First-principles data

DFT (PBE) gives N substituting for O (NO) in paratellurite (TeO2) (sublattice concentration 1/16) a net spin magnetic moment per cell of 1 μ_B and a maximum atom-resolved spin moment of 0.353 μ_B.

r2SCAN meta-GGA predicts that Al substituting for Si (AlSi) (site 3 of 4) in trigonal GeSi2C3 (P3m1) (x_Al = 25%) (remark: doubtful) has a net spin magnetic moment per cell of 0.260 μ_B and a maximum atom-resolved spin moment of 0.132 μ_B.

r2SCAN meta-GGA predicts that a neutral Al monovacancy (VAl) in tetragonal GaAlN2 (P-4m2) (simulation box of 32 atoms) (remark: doubtful: the cell, or its vacuum, may be too small for this result) has a net spin magnetic moment per cell of 1 μ_B and a maximum atom-resolved spin moment of 0.355 μ_B.

PBE+U predicts that Ga substituting for Ti (GaTi) in monoclinic TiSi2O6 (C2) (sublattice concentration 1/4) has a net spin magnetic moment per cell of 0.999 μ_B and a maximum atom-resolved spin moment of 0.128 μ_B.